First-principles data

Pd3Rh2 (space group R-3m) / PET-OMat-S (machine-learned potential) / bulk modulus B0: 184 GPa